Relaxed structures from a DFT study of B on C's site next to a vacancy of C in SiC (F-43m); 3C polytype

They can include metastable forms, forms that only their symmetry keeps from distorting, and reference structures, such as a clean host or a free molecule. Many lattices were held, and may come from another functional. Learned potentials proposed many of the starting structures, and made any amorphous part.

A supercell with the defect (1 B, 106 C and 108 Si atoms, net moment 1 μB), relaxed in HSE06:
215
Lattice="0 13.0701 0 -13.0701 0 0 0 0 13.0701" pbc="T T T"
Si -8.715 0.002 0.003
Si -10.891 2.181 0.001
Si -6.536 2.176 0.001
Si -2.174 2.162 0.01
Si -8.715 8.711 0.002
Si -4.361 8.727 0.006
Si 0 8.713 0
Si -10.89 10.89 0.003
Si -6.54 10.896 0.008
Si -2.175 10.897 0.006
Si -13.065 13.068 0.005
Si -4.359 13.06 0.011
C -11.979 1.092 1.091
C -7.627 1.091 1.091
C -3.268 1.082 1.095
C -9.802 3.271 1.087
C -5.443 3.272 1.081
C -1.093 3.266 1.085
C -11.996 5.443 1.074
C -7.608 5.447 1.072
C -3.267 5.445 1.082
C -9.805 7.62 1.087
C -5.44 7.623 1.083
C -1.091 7.619 1.079
C -11.98 9.8 1.09
C -7.627 9.8 1.091
C -3.264 9.807 1.091
C -9.803 11.981 1.091
C -5.448 11.978 1.096
C -1.086 11.983 1.094
Si -10.89 0.001 2.18
Si -6.537 0 2.178
Si -2.176 0 2.183
Si -8.714 2.182 2.179
Si -4.356 2.18 2.177
Si 0.001 2.181 2.179
Si -10.898 4.358 2.172
Si -6.53 4.359 2.177
Si -2.178 4.357 2.177
Si -8.709 6.535 2.174
Si -4.355 6.533 2.179
Si -0.001 6.533 2.172
Si -10.891 8.71 2.178
Si -6.536 8.711 2.178
Si -2.177 8.71 2.175
Si -13.067 10.89 2.179
Si -8.715 10.89 2.18
Si -4.358 10.893 2.179
C -9.803 1.092 3.267
C -5.446 1.087 3.259
C -1.087 1.093 3.268
C -11.983 3.271 3.268
C -7.623 3.27 3.265
C -3.266 3.268 3.265
C -9.806 5.445 3.264
C -5.443 5.446 3.268
C -1.084 5.446 3.259
C -11.982 7.62 3.264
C -7.623 7.62 3.267
C -3.264 7.625 3.263
C -9.803 9.8 3.267
C -5.446 9.805 3.26
C -1.087 9.799 3.263
C -11.979 11.981 3.267
C -7.627 11.981 3.266
C -3.266 11.98 3.264
Si -4.358 -0.001 4.35
Si -2.172 6.533 4.349
Si -4.357 8.719 4.349
Si -2.175 10.894 4.349
Si -13.067 0.002 4.355
Si -8.715 0.001 4.355
Si -10.891 2.182 4.356
Si -6.533 2.176 4.351
Si -2.179 2.181 4.358
Si -8.709 4.36 4.362
Si -4.354 4.357 4.362
Si -0.005 4.358 4.359
Si -10.896 6.535 4.361
Si -6.53 6.534 4.366
Si -13.067 8.712 4.354
Si -8.713 8.709 4.357
Si -10.89 10.89 4.355
Si -6.538 10.89 4.353
C -11.98 1.092 5.444
C -7.628 1.09 5.442
C -3.263 1.08 5.439
C -5.44 3.246 5.432
C -9.806 3.271 5.447
C -3.244 5.45 5.428
C -9.803 7.62 5.447
C -5.44 7.644 5.431
C -1.091 7.629 5.446
C -11.979 9.801 5.443
C -7.627 9.803 5.443
C -3.266 9.814 5.435
C -9.804 11.981 5.443
C -5.449 11.983 5.438
C -1.084 11.978 5.438
C -1.091 3.272 5.454
C -11.997 5.448 5.462
C -7.619 5.441 5.451
Si -10.892 0 6.533
Si -8.719 2.176 6.537
Si -4.36 2.161 6.525
Si 0 2.177 6.535
Si -10.893 4.359 6.54
Si -2.195 4.357 6.542
Si -8.704 6.534 6.541
Si -4.33 6.558 6.521
Si -10.891 8.711 6.534
Si -6.536 8.71 6.534
Si -2.164 8.743 6.523
Si -13.061 10.897 6.53
Si -8.717 10.89 6.532
Si -4.359 10.897 6.527
Si -6.541 13.068 6.53
Si -2.173 13.062 6.528
Si -6.513 4.334 6.557
Si -0.023 6.544 6.554
C -9.811 1.088 7.624
C -5.448 1.08 7.622
C -1.073 1.066 7.618
C -7.637 3.246 7.63
C -3.229 3.208 7.621
C -11.991 3.274 7.627
C -9.802 5.446 7.627
C -11.986 7.625 7.629
C -7.64 7.644 7.63
C -3.26 7.69 7.606
C -9.81 9.806 7.624
C -5.454 9.819 7.616
C -1.077 9.818 7.621
C -11.974 11.979 7.622
C -7.632 11.983 7.622
C -3.266 11.98 7.62
B -5.369 5.453 7.7
C -1.15 5.455 7.679
Si -8.721 -0.001 8.712
Si -2.159 2.135 8.706
Si -10.895 2.181 8.715
Si -6.547 2.159 8.71
Si -4.334 4.211 8.74
Si -8.708 4.357 8.716
Si -0.012 4.357 8.722
Si -10.891 6.534 8.715
Si -6.549 6.557 8.739
Si -2.214 6.648 8.73
Si -13.062 8.73 8.708
Si -8.721 8.719 8.713
Si -4.365 8.745 8.703
Si -10.89 10.894 8.712
Si -6.543 10.897 8.711
Si -2.174 10.899 8.711
Si -13.06 13.061 8.711
Si -4.358 13.063 8.712
C -11.977 1.083 9.803
C -7.632 1.079 9.808
C -3.264 1.073 9.807
C -5.452 3.204 9.842
C -1.079 3.234 9.79
C -9.805 3.268 9.804
C -11.988 5.446 9.803
C -7.643 5.45 9.826
C -9.807 7.625 9.806
C -5.458 7.685 9.808
C -1.081 7.654 9.816
C -11.978 9.808 9.806
C -7.633 9.813 9.804
C -3.265 9.816 9.804
C -9.806 11.981 9.804
C -5.45 11.98 9.804
C -1.083 11.98 9.804
Si -10.888 0.001 10.894
Si -4.365 2.133 10.912
Si -13.063 2.164 10.897
Si -8.713 2.181 10.892
Si -2.214 4.262 10.862
Si -10.894 4.357 10.892
Si -6.529 4.356 10.876
Si -8.722 6.533 10.898
Si -0.009 6.534 10.885
Si -4.335 6.639 10.853
Si -10.895 8.71 10.893
Si -6.543 8.74 10.904
Si -2.17 8.744 10.898
Si -13.064 10.897 10.895
Si -8.72 10.893 10.895
Si -4.359 10.899 10.896
Si -6.543 13.061 10.897
Si -2.174 13.061 10.896
C -1.139 5.435 11.932
C -5.39 5.452 11.92
C -9.802 1.093 11.983
C -5.453 1.065 11.998
C -1.086 1.082 11.984
C -3.282 3.23 11.995
C -11.986 3.266 11.977
C -7.617 3.271 11.979
C -9.811 5.446 11.986
C -11.991 7.619 11.979
C -7.623 7.628 11.979
C -3.251 7.65 11.985
C -9.806 9.798 11.983
C -5.448 9.817 11.992
C -1.082 9.816 11.988
C -11.976 11.983 11.984
C -7.632 11.978 11.986
C -3.266 11.98 11.987
Si -6.515 6.543 13.046
Si -0.019 4.349 13.051
Si -8.711 4.358 13.066
Si -4.349 4.355 13.06
Si -10.899 6.532 13.069
Si -2.184 6.533 13.061
